DFT results

tetragonal HfNiO6Sr2 [P4/mmm, tetragonal], -1.5% (110) biaxial strain
functional: LDA
spin polarization ratio near the Fermi energy: -12.76 %
maximum local spin moment: 0.088 Bohr magnetons

monoclinic Mn3O8Se [P2, monoclinic]
functional: r2SCAN
remark: not the ground state
spin polarization ratio near the Fermi energy: 96.60 %
maximum local spin moment: 2.923 Bohr magnetons

VSnTiS6 [Cm]
functional: vdW-DF-cx
spin polarization ratio near the Fermi energy: 64.91 %
maximum local spin moment: 0.911 Bohr magnetons

orthorhombic Cr3Fe [Cmcm, orthorhombic], -2.4% (001) biaxial strain
functional: r2SCAN
remark: doubtful
spin polarization ratio near the Fermi energy: 39.25 %
maximum local spin moment: 2.099 Bohr magnetons
strain energy: 130.8 meV atom⁻¹